First-principles data

We ran transition-state theory on RPBE//r2SCAN+rVV10 on the reaction Si2H5* → SiH* + SiH4(g) (elimination from an adsorbed fragment; the group's SiH3 leaves with one of its own H atoms) at the two atoms of one dimer (Ge-Si2H5 and Ge-H) on otherwise H-covered Si(001)-2×1 (2.36 nm² cell) (remark: not checked against measurements; the products lie above the transition state) and found that its common logarithm of the rate constant in s⁻¹ for going from the path's initial state over the barrier at 400 °C is 1.5, its common logarithm of the rate constant in s⁻¹ for going from the path's initial state over the barrier at 600 °C is 4.3, its common logarithm of the rate constant in s⁻¹ for going from the path's initial state over the barrier at 800 °C is 6.1 and its common logarithm of the rate constant in s⁻¹ for going from the path's initial state over the barrier at 1000 °C is 7.3.
When a C atom (in C11H22HfN3; bonded to H and 2 C, and to Al and Ru of the surface) of reacted HfCp(NMe2)3 (split into C11H22HfN3 (on Al and Ru) and H (on Ru)) on bare RuAl(110) (coverage 1.00 per nm²) is calculated with RPBE ΔSCF on r2SCAN+rVV10 geometries (remark: its lab check passed, but had no case like this; other products may be lower), the C 1s binding energy (referenced to the Fermi level, calibrated to one measured line) is 284.42 eV.
When an O atom (bonded to 2 In and 2 Zn; 2.63 Å from the defect) at an O vacancy (charge +2; the missing O was bonded to 1 In, 1 Ga and 1 Zn; nearest metals Zn at 2.2 Å, Ga at 2.5 Å, In at 2.7 Å, Ga at 3.2 Å and In at 3.4 Å) in a-InGaZnO$_{4}$ (cooling rate 3 K/ps) is calculated with HSE06 on r2SCAN geometries (remark: such values missed their lab check; a learned potential made the glass), the ¹⁷O QCC (C_Q) is 2.81 MHz.
When S on Si's site next to a vacancy of Si in diamond cubic Si (Fd-3m) (charge +1, spin 1/2, about Cs symmetry, nucleus: S with 3 Si at 2.31 to 2.32 Å, part of the defect, 4.03 Å from the atom with the most spin) is calculated with r2SCAN on HSE06 geometries (remark: rough, as it's sensitive to the k-mesh; the isotropic part lacks core polarization), the isotropic component of the sulfur-33 hyperfine interaction is 2.86 MHz and the ³³S axial hyperfine coupling constant b (where A∥ = a + 2b) is 0.31 MHz.